Computed values

crystal	method	remark	log10 of the high-pressure rate constant in s⁻¹ (200 °C)	log10 of the high-pressure rate constant in s⁻¹ (300 °C)	log10 of the high-pressure rate constant in s⁻¹ (400 °C)
gas-phase reaction B(tBu)3 → BH(tBu)2 + Me2C=CH2	transition-state theory on r²SCAN-D4//PBE0-D3(BJ)	not checked against measurements	0.4	2.6	4.2
gas-phase reaction ZnCl(NEtMe) → ZnHCl + MeN=CHMe	transition-state theory on ωB97M(2)//PBE0-D3(BJ)	not checked against measurements	-6.5	-3.0	-0.5
gas-phase reaction SiH2(NMe2)2 → SiH3(NMe2) + MeN=CH2	transition-state theory on PBE0-D3(BJ)	not checked against measurements	-18.6	-13.1	-9.2
gas-phase reaction Y(OiPr)3 → Y(OH)(OiPr)2 + propene	transition-state theory on PBE0-D3(BJ)	not checked against measurements	-17.2	-11.9	-8.1
the gas-phase reaction BCl2(NiPr2) → BHCl2 + iPrN=CMe2	transition-state theory on ωB97M-V//PBE0-D3(BJ)	not checked against measurements	-9.3	-5.3	-2.5
the gas-phase reaction Sn(iBu)Cl3 → SnHCl3 + Me2C=CH2	transition-state theory on CCSD(T)//PBE0-D3(BJ)	not checked against measurements	-17.5	-12.2	-8.4
gas-phase reaction Te(NMe2)2 → TeH(NMe2) + MeN=CH2	transition-state theory on ωB97M-V//PBE0-D3(BJ)	not checked against measurements	-9.5	-5.3	-2.4
the gas-phase reaction SnH3(NiPr2) → SnH2 + HNiPr2	transition-state theory on ωB97M(2)//PBE0-D3(BJ)	not checked against measurements	-7.3	-3.7	-1.1